We ran r2SCAN+rVV10 on an orthorhombic (Pca2_1) Hf0.5Zr0.5O2(001) ferroelectric capacitor with Mo(110) electrodes at zero bias (8 cation planes thick, ordered alloy, bcc Mo strained to fit the film, abrupt single-domain model, polarization counted from cubic fluorite, with 1 O added for each outermost cation at its top interface, at the top electrode) (remark: this method missed its lab check; includes any change in the interface's bonding) and found that its electron barrier with polarization pointing away from the electrode minus that with it pointing toward the electrode is 0.34 eV and its λ_eff is 0.029 Å.
We ran RPBE on r2SCAN+rVV10 geometries on an orthorhombic (Pca2_1) ZrO2(001) ferroelectric capacitor with Zr(0001) electrodes at zero bias (8 cation layers, hexagonal close-packed Zr strained into lattice match with the film, sharp-interface monodomain model, P relative to Fm-3m fluorite) (remark: the same calculation in r2SCAN+rVV10 missed its lab check; the electrode is strained by up to 6.2%; an electrode reconstructed; includes any change in the interface's bonding) and found that its electron barrier with polarization pointing away from the electrode minus that with it pointing toward the electrode is 0.15 eV.
When a shorted capacitor of polar (Pca21) Hf0.5Zr0.5O2 (001) between Si-ended CoSi2(001) electrodes (8 cation planes thick, ordered alloy, fluorite-type CoSi2 strained to fit the film, abrupt single-domain model, polarization counted from cubic fluorite, with 1/2 O removed and 1/2 F added for each outermost cation at its top interface, at the bottom electrode) is calculated with r2SCAN+rVV10 (remark: this method missed its lab check; the electrode is strained by up to 5.1%; includes any change in the interface's bonding), the electron barrier with polarization pointing away from the electrode minus that with it pointing toward the electrode is 0.12 eV and the λ_eff is 0.009 Å.
When an orthorhombic (Pca2_1) Hf0.5Zr0.5O2(111) ferroelectric capacitor with Ru(0001) electrodes at zero bias (6 cation planes thick, ordered alloy, hcp Ru strained to fit the film, abrupt single-domain model, polarization counted from cubic fluorite, with Ge in place of all the outermost cations at its top interface, at the top electrode) is calculated with r2SCAN+rVV10 (remark: this method missed its lab check; includes any change in the interface's bonding), the electron barrier with polarization pointing away from the electrode minus that with it pointing toward the electrode is 0.20 eV and the λ_eff is 0.029 Å.